DFT results

According to TASK, hexagonal SiO$_{2}$ (space group P6$_{3}$22) (-2.4% [0001] uniaxial strain) has a conduction-band effective mass of 0.60 m_0. In the lab, SiO2 (amorphous) shows an electron mass of 0.5 m_e (film, tunnelling effective mass, thermally grown thin oxide, Fowler-Nordheim tunnelling).